Simulation summary

- V2Mo2Os (R-3m, no. 166): r2SCAN formation energy -0.2 eV per atom
- K2AuSb (Cmcm, no. 63), carriers: electrons: PBEsol, with the gap widened to HSE06's electronic part of the relative permittivity after widening the bandgap to that of HSE06 7.0, static permittivity εs (HSE06-corrected band gap) 12.8
- sodium peroxide (P-62m, no. 189): an independent-particle absorption spectrum (r2SCAN+rVV10, shifted to HSE06's gap) Δn at 589 nm 0.221, 589 nm refractive index 1.54, theoretical absorption onset offset E_onset − Eg 0.49 eV
- Ba3WO3N2 (Cc): r2SCAN+rVV10 V/N 18 Å^3/atom
- LuSc(BO3)2 (R-3, no. 148): r2SCAN density ρ 5.28 g/cm3, decomposition energy ΔEd (compound minus competing phases) 4 meV per atom, E_coh 7.08 eV per atom
- ordered Cs0.5Rb0.5CuSe (P21/m, no. 11): r2SCAN+rVV10 formation energy -0.8 eV per atom
- ScMoRu2 (Fm-3m, no. 225): r2SCAN density ρ 9.30 g/cm3, E_coh 5.81 eV per atom, DOS at the Fermi level 0.699 per eV per atom
- NaLiSb2Te4 (R-3m): r2SCAN magnetic moment per atom 0.0 Bohr magnetons per atom
- LiY2Si2 (P4/mbm, no. 127): PBEsol V/N 21 Å^3/atom
- γ-CuI (F-43m): HSE06 theoretical energy gap 2.7 eV; vs measured: band gap = 3.1 eV (γ, direct)
- Re2N (P63/mmc, no. 194): r2SCAN bulk resistivity at room temperature 22 μΩ-cm
- Na3Sb2Br9 (C2, no. 5): DD-r2SCANH with spin-orbit coupling Eg^dir − Eg (DD-r2SCANH) 0.03 eV
- Rb3MoN3 (C2/m, no. 12): r2SCAN density ρ 4.17 g/cm3, decomposition energy ΔEd (compound minus competing phases) 27 meV per atom, E_coh 3.62 eV per atom
- Li2AlSi3 (P-4m2): r2SCAN formation energy 0.0 eV per atom
- Ho2TlGe2 (P4/mbm, no. 127): a learned potential, Reuss's bound at 300 K, on a structure that the potential relaxed and DFT didn't Reuss-averaged bulk modulus BR at 300 K (ML potential) 69.7 GPa
- potassium hexabromopalladate(IV) (I4/m, no. 87): HSE06 theoretical energy gap 1.6 eV